Simulation summary

| Compound | System | Method | Remark | ⁷¹Ga QCC (C_Q) [MHz] |
|---|---|---|---|---|
| amorphous Ga2O3 | Ga atom (bonded to 5 O at 1.87 to 1.97 Å), defect-free, quenched sample 8 | r²SCAN with semicore states | such values missed their lab check; a learned potential made the glass | -11.4 |